Within r2SCAN with HSE06 band edges, a vacancy on the Zn sublattice (V_Zn) in Cu2ZnSiS4 (copper zinc silicon sulfide) in Pmn21 (in the growth environment that most promotes this defect) (remark: further charges may be stable) is found to have an E_f(q = -1, EF = E_VBM) of 2.18 eV and an E_f(q = -2, EF = E_VBM) of 2.62 eV.

Sr replacing Ag (Sr_Ag) in AgSnO(AsO4) in C2/c (host decomposition products as atomic reservoirs) was studied in r2SCAN with HSE06 band edges, where its E_f(q = +1, EF = E_VBM) equals -0.61 eV and its E_f(q = 0, EF = E_VBM) equals 1.64 eV.

Within r2SCAN with HSE06 band edges, a Ge-on-Sn antisite defect (Ge_Sn) in Sn7GeO16 in Immm (2a position (0, 0, 0), optimal growth conditions for forming this defect) is found to have an E_f(q = 0, EF = E_VBM) of 0.18 eV.

Within r2SCAN with HSE06 band edges, a vacancy on the P sublattice (V_P) in Be2Ge2AsP3 in C2 (2b site (0, 0.78, 0.5), under growth conditions most favorable to the defect) is found to have an E_f(q = +1, EF = E_VBM) of 1.27 eV, an E_f(q = 0, EF = E_VBM) of 1.92 eV and an E_f(q = -1, EF = E_VBM) of 2.95 eV.

A vacancy on the Cd sublattice (V_Cd) in Cu2CdSnSe3S in Cm (in the growth environment that most promotes this defect) was studied in r2SCAN with HSE06 band edges (remark: further charges may be stable), where its E_f(q = 0, EF = E_VBM) equals 1.61 eV and its E_f(q = -2, EF = E_VBM) equals 2.08 eV.

Zr replacing Lu (Zr_Lu) in Lu3Ga5O12 garnet (in the growth environment that most promotes this defect) was studied in r2SCAN with HSE06 band edges (remark: further charges may be stable), where its E_f(q = +1, EF = E_VBM) equals -3.08 eV and its E_f(q = 0, EF = E_VBM) equals 1.37 eV.

Zn vacancy in AgZnInTe3 in Cm (in the growth that favours it most) was studied in r2SCAN+rVV10 with HSE06 band edges (remark: further charges may be stable), where its E_f(q = -1, EF = E_VBM) equals 1.05 eV and its E_f(q = -2, EF = E_VBM) equals 1.36 eV.

Within r2SCAN with HSE06 band edges, Al replacing Zn (Al_Zn) in kesterite-type Ag2ZnGeS4 (in the growth environment that most promotes this defect) (remark: further charges may be stable) is found to have an E_f(q = +1, EF = E_VBM) of -0.89 eV and an E_f(q = -1, EF = E_VBM) of 3.40 eV.

Interstitial H in Pb3O4 in P42/mbc (in equilibrium with the phases into which the crystal would decompose) was studied in r2SCAN with HSE06 band edges, where its E_f(q = +1, EF = E_VBM) equals -0.58 eV and its E_f(q = -1, EF = E_VBM) equals 2.64 eV.

A Zn-on-Cu antisite defect (Zn_Cu) in Sr9Cu2Zn4O14 in C2/m (in the growth environment that most promotes this defect) was studied in r2SCAN with HSE06 band edges, where its E_f(q = +1, EF = E_VBM) equals -0.75 eV and its E_f(q = -1, EF = E_VBM) equals 5.53 eV.

Within r2SCAN with HSE06 band edges, the O self-interstitial (O_i) in CaY2O4 in Cmcm (in the growth environment that most promotes this defect) is found to have an E_f(q = +1, EF = E_VBM) of 1.14 eV, an E_f(q = 0, EF = E_VBM) of 2.00 eV, an E_f(q = -1, EF = E_VBM) of 4.95 eV and an E_f(q = -2, EF = E_VBM) of 7.51 eV.

Within r2SCAN with HSE06 band edges, interstitial H (H_i) in orthorhombic scandium tungstate (in the growth environment that most promotes this defect) is found to have an E_f(q = +1, EF = E_VBM) of -2.35 eV, an E_f(q = 0, EF = E_VBM) of 2.13 eV and an E_f(q = -1, EF = E_VBM) of 6.39 eV.

Within r2SCAN+rVV10 with HSE06 band edges, F replacing Se (F_Se) in MgAl2Se4 in R-3m (6c site (0, 0, 0.3), most favorable growth conditions for this defect) is found to have an E_f(q = +1, EF = E_VBM) of -0.45 eV and an E_f(q = -1, EF = E_VBM) of 3.29 eV.

Within r2SCAN+rVV10 with HSE06 band edges, Al replacing Ge (Al_Ge) in La3CuGeSe7 in P63 (in the growth environment that most promotes this defect) is found to have an E_f(q = +1, EF = E_VBM) of 0.91 eV, an E_f(q = 0, EF = E_VBM) of 0.49 eV and an E_f(q = -1, EF = E_VBM) of 0.55 eV.

A vacancy on the Ag sublattice (V_Ag) in La3AgSiS7 in P63 (in the growth environment that most promotes this defect) was studied in r2SCAN with HSE06 band edges, where its E_f(q = +3, EF = E_VBM) equals -0.19 eV, its E_f(q = +2, EF = E_VBM) equals -0.23 eV, its E_f(q = +1, EF = E_VBM) equals -0.06 eV, its E_f(q = 0, EF = E_VBM) equals 0.51 eV and its E_f(q = -1, EF = E_VBM) equals 1.37 eV.

A vacancy on the S sublattice (V_S) in Rb3Pr3P4S16 in P-1 (2i site, fractional coordinates 0.27, 0.08, 0.7, growth regime where this defect forms most readily) was studied in r2SCAN+rVV10 with HSE06 band edges (remark: further charges may be stable), where its E_f(q = +2, EF = E_VBM) equals -0.36 eV, its E_f(q = +1, EF = E_VBM) equals 0.02 eV and its E_f(q = 0, EF = E_VBM) equals 0.90 eV.